Simulation summary

We ran HSE on rhombohedral AgCl6NaPb2 [R3] and found that its theoretical min. direct gap is 4.71 eV, its theoretical band gap in the presence of spin-orbit coupling is 3.70 eV and its theoretical spin-orbit-corrected direct band-gap energy is 3.70 eV.
When tetragonal AlAu3Ga4Y2 [P-4m2] is calculated with r²SCAN, the formation energy per atom is -0.67 eV/atom.
We ran r²SCAN on La6In5Ge [Cmmm] and found that its g(E_F) is 0.72 per eV per atom.
When tetragonal Ni4Sn3Y2Zn [P-4m2] is calculated with r²SCAN, the total DOS at the Fermi energy calculated with SOC is 0.64 per eV per atom.
We ran r²SCAN on monoclinic Al3Cu7La2 [P2/m] and found that its worst-axis resistivity scaling figure of merit ρ_0 × λ is 16.9 ×10⁻¹⁶ Ω m².
When tetragonal AuGaTe4Zn2 [I-42m] is calculated with r²SCAN+rVV10, the theoretical energy band gap is 0.85 eV.
When tetragonal Cs3F7W [P4/mbm] is calculated with HSE, the size of the largest magnetic moment inside any tungsten atomic sphere is 0.92 μ_B.
We ran r²SCAN+U on Zn2CrF6 [P21/c] and found that its modulus of rigidity (G) is 23.8 GPa, its Young's modulus is 62.9 GPa, its negative ratio of transverse to axial strain is 0.32, its ρ is 4.36 g/cc, its hydrostatic bulk modulus is 52.6 GPa and its universal anisotropy index A^U is 1.2.